{"compound": "Cu8O2SeS", "space_group": "F-43m", "method": "DFT (PBEsol)", "refractive index difference ne − no": 0.000}
{"compound": "zinc-blende cadmium telluride", "method": "DFT-LDA", "refractive index difference ne − no": 0.000}